BeZn3S4 in P-43m / SevenNet-0 (machine-learned potential) / bulk modulus K: 75 GPa
Sc6B2InSn in Fm-3m / PET-OMAD-S (machine-learned potential) / bulk modulus K: 79 GPa
Al$_2$PBi in #122 / PBEsol / bulk modulus K: 62 GPa
NbTi$_2$InB in #123 / HSE06 / bulk modulus K: 154 GPa
In$_2$GaAlSb$_4$ in #38 / PBEsol / bulk modulus K: 47 GPa
Ga$_6$Sb$_3$Se$_2$S in #12 / r2SCAN / bulk modulus K: 65 GPa
Hf$_2$Sn in #65 / PBEsol / bulk modulus K: 119 GPa
TaRh2Al3 in P4/mmm / PET-MAD-S 1.6 (machine-learned potential) / bulk modulus K: 170 GPa
NbCu in #123 / PBEsol / bulk modulus K: 182 GPa
CoRh2Ni in I-4m2 / PBEsol / bulk modulus K: 241 GPa
In$_2$Ga$_3$P$_3$Te$_3$ in #25 / PBEsol / bulk modulus K: 49 GPa
Na2TlPO4 in I-42m / AM05 / bulk modulus K: 50 GPa
HfMo$_2$SiC$_4$ in #156 / PBEsol / bulk modulus K: 208 GPa
Sc$_2$NiPtSb$_2$ in #115 / PBEsol / bulk modulus K: 119 GPa
Sc$_2$Hf$_2$O$_5$Se$_2$ in #139 / MACE-MPA-0 (machine-learned potential) / bulk modulus K: 132 GPa
SrPt3Ga2 in P6/mmm / rev-vdW-DF2 / bulk modulus K: 133 GPa